Within transition-state theory on r2SCAN+rVV10, tris(dimethylamino)silane adsorbed on amorphous SiO2 with 4.1 OH per nm² (1.45 nm² cell, gas at 10 Pa) (remark: not checked against measurements; one patch of a glass that a learned potential made; the slab has a lower form) is found to have a log10 of the equilibrium fractional coverage by the intact molecule, ignoring reactions (250 °C) of -4.4.
Within transition-state theory on r2SCAN+rVV10, HfCl4 adsorbed on a full inhibitor layer of (dimethylamino)trimethylsilane (bound by SiMe3(NMe2) → SiC5H14N* + ½ H2; 1.9 per nm²), less one molecule per cell, on clean Ru(0001) (1.57 nm² supercell, gas pressure 10 Pa) (remark: not checked against measurements; with estimated vibrations) is found to have a log10 of the equilibrium fractional coverage by the intact molecule, ignoring reactions (250 °C) of 0.0.
Within transition-state theory on optB88-vdW//r2SCAN+rVV10, bis(diethylamino)silane adsorbed on a full inhibitor layer of aniline (bound by aniline → C6H6N* + ½ H2; 2.6 per nm²), less one molecule per cell, on clean Mo(110) (1.54 nm² supercell, gas pressure 10 Pa) (remark: not checked against measurements; with estimated vibrations) is found to have a log10 of the equilibrium fractional coverage by the intact molecule, ignoring reactions (250 °C) of 0.0.
MoO2Cl2 adsorbed on a full inhibitor layer of ethanol (bound by EtOH + OH* → C2H5O* + H2O; 5.4 per nm²) on amorphous Al2O3 film surface with an areal OH density of 7.2/nm² (1.11 nm² supercell, gas pressure 10 Pa) was studied in transition-state theory on ωB97M-V//r2SCAN+rVV10 (remark: not checked against measurements; one patch of a glass that a learned potential made; the slab has a lower form; with estimated vibrations), where its log10 of the equilibrium fractional coverage by the intact molecule, ignoring reactions (400 °C) equals -6.7.
Within transition-state theory on optB88-vdW//r2SCAN+rVV10, MoF6 adsorbed on a full inhibitor layer of pyridine (bound by pyridine → C5H4N* + ½ H2; 4.7 per nm²) on clean W(110) (1.48 nm² supercell, gas pressure 10 Pa) (remark: not checked against measurements; each molecule is taken to wait as the bound ion; the adsorbed precursor is ionized, so this holds only at about one per cell; with estimated vibrations) is found to have a log10 of the equilibrium fractional coverage by the intact molecule, ignoring reactions (400 °C) of 0.0.
Within transition-state theory on optB88-vdW//r2SCAN+rVV10, pivalic acid adsorbed on non-crystalline Si3N4 with 4.3 surface NH2 and 4.3 surface NH per square nanometer (1.16 nm² supercell, gas pressure 10 Pa) (remark: not checked against measurements; one patch of a glass that a learned potential made; the slab has a lower form) is found to have a log10 of the equilibrium fractional coverage by the intact molecule, ignoring reactions (250 °C) of -3.2.
MoO2Cl2 adsorbed on a full inhibitor layer of acetylacetone (enol) (bound by Hacac + OH* → C5H7O2* + H2O; 3.3 per nm²) on amorphous HfO2 film surface with an areal OH density of 6.7/nm² (1.19 nm² supercell, gas pressure 10 Pa) was studied in transition-state theory on rev-vdW-DF2//r2SCAN+rVV10 (remark: not checked against measurements; one patch of a glass that a learned potential made; with estimated vibrations), where its log10 of the equilibrium fractional coverage by the intact molecule, ignoring reactions (400 °C) equals -9.2.
Within transition-state theory on optB88-vdW//r2SCAN+rVV10, RuO4 adsorbed on a full inhibitor layer of 3-hexyne (bound by hexyne → C6H9* + ½ H2; 2.8 per nm²) on bare TiN(100) slab (1.78 nm² supercell, gas pressure 10 Pa) (remark: not checked against measurements; its electronic state is in doubt; with estimated vibrations) is found to have a log10 of the equilibrium fractional coverage by the intact molecule, ignoring reactions (250 °C) of 0.0.